Computed values

Within PBEsol+DMFT, Fe₂Co₂Ni(112̄0) [R3m] (3.7 Å thick layer) is found to have a largest paramagnetic-state d-shell local moment at long times of 2.726 μB and a largest instantaneous d-electron local moment of 2.887 μB. Within MACE-MPA-0 (machine-learned potential), Sr₃Au₂Ga₄ [C2/m] is found to have an incompressibility of 39 GPa. Hf₂InB₂(110) [Cmmm] (6.1 Å thick layer) was studied in hybrid DFT (HSE06), where its work function equals 3.65 eV. A (010)-oriented film of Y₃Si (t ≈ 14 Å, outermost Y atoms replaced with Lu) was studied in hybrid DFT (HSE06), where its calculated energy band gap equals 0.00 eV. Within HISS, Hf₂N₂Se(010) [Immm] (12.3 Å thick layer) is found to have a calculated energy band gap of 3.62 eV. Within DFT (LDA), MgTl2SiTe4 [I-42m] is found to have an effective mass of electrons of 0.33 m0. A neutral Mn monovacancy in Cu₂MnSbS₄ [I4̄2m] (32-atom supercell) was studied in HISS, where its net spin magnetization integrated over the cell equals 13 μB and its largest local magnetic moment (spin contribution) equals 4.487 μB. Hf₂N(001) [Pnnm] (8.0 Å thick layer) was studied in BEEF-vdW, where its work function equals 3.54 eV. Within hybrid DFT (HSE06), a neutral Sc monovacancy (3-fold site) in Sc₅Ni₂Sn [Fmmm] (32-atom supercell) is found to have a density of electronic states g(E) within roughly 0.4 eV on either side of the Fermi level of 0.753 states/eV per atom. Within hybrid DFT (HSE06), a substitutional Si impurity at the C site in Cr₂₃C₆ [Fm3̄m] (1 in every 6 substituted) (remark: doubtful: it includes the strain energy of another functional's geometry) is found to have a ΔE_sub of 1.86 eV. Within SCAN+rVV10, a substitutional Bi impurity at the Cu site in cuprite Cu₂O (1 in every 16 substituted) (remark: doubtful: the moment doesn't fit the electron count, so bands are partly filled on this k-mesh) is found to have a net spin magnetization integrated over the cell of 1.631 μB and a largest local magnetic moment (spin contribution) of 0.280 μB. A (0001)-oriented film of Rh₂Co (slab thickness ca. 13 Å, Miller indices {111} in the underlying cubic lattice, Ir substitution at the outermost Rh positions) was studied in HSE12s, where its calculated energy band gap equals 0.00 eV. CrCo₅Al₄(101) [P4/mmm] (11.1 Å thick layer) was studied in DFT-PBEsol, where its work function equals 4.18 eV. ordered FeTe₀.₇₅Se₀.₂₅S [Cm] was studied in DFT (r2SCAN), where its D_calc equals 6.554 g/cc, its mean nearest-neighbour distance equals 2.328 Å, its lattice parameter a equals 9.954 Å, its unit-cell edge length b equals 7.154 Å, its c-axis lattice parameter equals 7.223 Å and its lattice angle β of the conventional cell equals 126.7 degrees. Within hybrid DFT (HSE06), a neutral Rb vacancy in RbC3O3 [C2/m] (28-atom cell) is found to have a calculated widest gap in the density of states around E_F of 0.839 eV, a calculated E_LUMO − E_HOMO of 0.563 eV, a net spin magnetization integrated over the cell of 1 μB and a largest local magnetic moment (spin contribution) of 0.119 μB. Ca₃Bi₃As₂PS₃ [Cm] was studied in MACE-MPA-0 (machine-learned potential), where its formation energy from the elements equals -0.86 eV/atom. A neutral Hg monovacancy (site 2 of 3) in Cd₂Hg₃ZnS₆ [P3m1] (48-atom supercell) was studied in r2SCAN+D4, where its calculated widest gap in the density of states around E_F equals 0.798 eV and its calculated E_LUMO − E_HOMO equals 0.000 eV. A neutral Ni monovacancy in MoNiB₂ [Pnma] (32-atom supercell) was studied in hybrid DFT (HSE06), where its density of electronic states g(E) within roughly 0.4 eV on either side of the Fermi level equals 0.206 states/eV per atom. Within hybrid DFT (HSE06), the (100) surface of TaNb3C2 [Pmn21] (4.6 Å film) is found to have a density of electronic states g(E) within roughly 0.2 eV on either side of the Fermi level of 0.293 states/eV per atom. A (111)-oriented film of Ir₆Al₂B (roughly 9 angstroms thick, using the ordered phase's crystallographic axes, outermost aluminum atoms replaced by cadmium) was studied in DFT (LDA), where its work function equals 5.23 eV. Within HSE12s, a neutral Hf-on-Sc antisite in CaScHf₂N₄ [Imma] (32-atom supercell) is found to have a density of electronic states g(E) within roughly 0.4 eV on either side of the Fermi level of 0.164 states/eV per atom. Within HISS, Ta2W3Mo2 [C2/m] is found to have a density of electronic states g(E) within roughly 0.4 eV on either side of the Fermi level of 0.417 states/eV per atom. Within DFT-PBEsol, substitutional Na in face-centered cubic Ir (1 in every 27 substituted) is found to have a density of electronic states g(E) within roughly 0.4 eV on either side of the Fermi level of 0.946 states/eV per atom. Within hybrid DFT (HSE06), ordered Mg₀.₄Zn₀.₆S₀.₆Te₀.₄ [R3m] is found to have a lattice parameter a of 4.126 Å and a c-axis lattice parameter of 50.14 Å.